Calculated properties

Q: What does PET-MAD-S 1.6 (machine-learned potential) give for hexagonal AuInNb in P6_3/mmc, No. 194?
A: The compression modulus is 155 GPa.

Task: estimate the SOGGA result for cubic AsBaK in F-43m, No. 216 (on the lattice of KBaSb).
Answer: Poisson's ratio from the Hill-averaged bulk and shear moduli 0.215, longitudinal sound velocity v_l (polycrystalline) 2.688 km/s, polycrystalline transverse sound velocity 1.620 km/s and Θ_D (elastic) 150.4 K

Task: estimate the GGA-PBEsol result for Hf3ZnO in Cmcm.
Answer: volume 16 Å3/atom

Task: estimate the GGA-PBEsol result for Pd4Cu3Sn2 in C2/m (-1% biaxial strain in the (100) plane).
Answer: volume 15 Å3/atom

Q: What does PET-OMat-S (machine-learned potential) give for tetragonal In4Ni3Sn in P4mm, No. 99?
A: The E_form is -0.1 eV atom⁻¹.

Task: estimate the GGA-PBEsol result for monoclinic S6Sr3Te in C2/m, No. 12.
Answer: calculated bandgap 0.0 eV

Task: estimate the r²SCAN result for cubic F2Kr in Fm-3m, No. 225.
Answer: electronic density of states near the Fermi level (within about 0.2 eV) 3.040 states/eV per atom and average Fermi velocity 0.913 10⁵ m/s

Task: estimate the HSE result for Au3PdSn3 in R-3.
Answer: E_form -0.1 eV atom⁻¹

Task: estimate the r²SCAN result for rhombohedral Bi2O6SnSr in R3, No. 146 (-0.8% biaxial strain in the (10-10) plane).
Answer: E_strain -2.828 meV atom⁻¹ and average in-plane stress (tensile positive) 1.089 GPa

Task: estimate the HSE result for tetragonal CoNi2PtW2 in P4mm, No. 99.
Answer: net magnetization 0.5 μ_B/atom

Q: What does r²SCAN give for BaRh3Ni2 in P6/mmm?
A: The E_form is 0.0 eV atom⁻¹.

Task: estimate the r2SCAN+D3(BJ) result for PF4 in P1 (on the lattice of AsF4).
Answer: mean distance to the closest neighbouring atom 1.569 Å and average distance from the P site to its first coordination shell 1.671 Å

Q: What does r²SCAN give for tetragonal F5K2NaOTi in I4mm, No. 107?
A: The volume is 14 Å3/atom.

Q: What does LDA give for cubic Ca6NZn2 in Fm-3m, No. 225 (remark: doubtful)?
A: The electronic density of states near the Fermi level (within about 0.2 eV) is 0.897 states/eV per atom.

Q: What does N12 give for rhombohedral CInTi2 in R3m, No. 160 (remark: doubtful: it includes the strain energy of another functional's geometry)?
A: The E_form is -0.7 eV atom⁻¹.

Task: estimate the HSE result for hexagonal GaNiV in P6_3/mmc, No. 194 (remark: without LO-TO splitting).
Answer: highest-frequency Γ mode without LO–TO splitting 283 cm⁻¹

Task: estimate the GGA-PBEsol result for monoclinic CaO6V2 in C2/m, No. 12.
Answer: volume 15 Å3/atom

Q: What does HSE give for orthorhombic Au3CoNi3 in Imm2, No. 44?
A: The calculated bandgap is 0.0 eV.

Task: estimate the r²SCAN result for orthorhombic La4NiO8 in Cmmm, No. 65.
Answer: volume 14 Å3/atom

Q: What does optB88-vdW give for hexagonal Cl2HgKNO3 in P6_3/mmc, No. 194?
A: The calculated lowest direct bandgap is 3.267 eV.

Task: estimate the LDA+SOC result for tetragonal Ge2Mn2Yb in I4/mmm, No. 139 (remark: not the ground state; 4f moments left out).
Answer: net magnetization 0.9 μ_B/atom

Task: estimate the GGA-PBEsol result for tetragonal Fe7Pb in I4/mmm, No. 139.
Answer: volume 12 Å3/atom

Q: What does revM06 give for Zr3TiO8 in I-42m (-0.8% biaxial strain in the (001) plane)?
A: The calculated lowest direct bandgap is 7.512 eV.

Task: estimate the r2SCAN-L result for trigonal MoNbS4 in P-3m1, No. 164 (remark: doubtful: it includes the strain energy of another functional's geometry).
Answer: E_form -1.1 eV atom⁻¹